Calculated properties

In2GaAlS6 (Cm) by PBE+D3(BJ) (remark: doubtful) → hole effective mass mh* harmonically averaged over directions 0.705 m₀
SnGeSeTe (Pm), +1.8% shear strain between [100] and [010] by rev-vdW-DF2 → hole effective mass mh* harmonically averaged over directions 0.356 m₀, energy relative to the unstrained structure 1.030 meV/atom, shear stress component 0.663 GPa
rutile TiO2, under biaxial strain of +2.4% in the (110) plane by DFT (PBEsol) → hole effective mass mh* harmonically averaged over directions 3.058 m₀; vs measured: unstrained TiO2 (anatase, I41/amd): hole mass = 0.8 m_e (298 K)
LiAg2Cl2Br (P3m1, trigonal) by GLLB-SC (remark: doubtful) → hole effective mass mh* harmonically averaged over directions 0.787 m₀
HgZnCd2Mg2Te6 (C2, monoclinic), under biaxial strain of -1% in the (100) plane by PBE+D3(BJ) → hole effective mass mh* harmonically averaged over directions 0.176 m₀
HfSe2, isolated sheet by DFT (PBE) → hole effective mass mh* harmonically averaged over directions 0.182 m₀
LiAgTaNbO6 (R3), on the lattice of NaLiTaNbO6 by DFT (PBEsol) (remark: doubtful) → hole effective mass mh* harmonically averaged over directions 1.918 m₀
Mo3WS8 (Pmm2, orthorhombic) by r2SCAN+D3(BJ) → hole effective mass mh* harmonically averaged over directions 0.708 m₀
SnSiO4 (Cmmm, orthorhombic), under biaxial strain of +2% in the (001) plane, other dimensions fixed by SCAN → hole effective mass mh* harmonically averaged over directions 1.453 m₀
La2Si2O7 (P2_1/m, monoclinic) by r2SCAN+D3(BJ) → hole effective mass mh* harmonically averaged over directions 1.815 m₀
zinc-blende GeC (F-43m), -1.5% biaxial strain in the (110) plane by GFN1-xTB (tight binding) → hole effective mass mh* harmonically averaged over directions 0.469 m₀, energy relative to the unstrained structure 6.388 meV/atom, avg. in-plane stress (+ = tension) -5.610 GPa
Si5GeN8 (Pm, monoclinic), under biaxial strain of -2.4% in the (100) plane by AM05 → hole effective mass mh* harmonically averaged over directions 1.169 m₀
TaInBa2O6 (P4/mmm, tetragonal), under biaxial strain of -0.5% in the (110) plane by DFT (PBE) (remark: doubtful) → hole effective mass mh* harmonically averaged over directions 0.641 m₀
ZnSnO2 (P4mm, tetragonal), pressure: 2 GPa by PBE+D3+U (remark: doubtful) → hole effective mass mh* harmonically averaged over directions 0.604 m₀
Cd5MgS3Se3 (P3m1, trigonal) by PBE+D4 → hole effective mass mh* harmonically averaged over directions 0.319 m₀
alpha-BiB3O6 (C2), +0.75% biaxial strain in the (100) plane by DFT (PBE) → hole effective mass mh* harmonically averaged over directions 1.623 m₀, energy relative to the unstrained structure 0.223 meV/atom, avg. in-plane stress (+ = tension) 0.409 GPa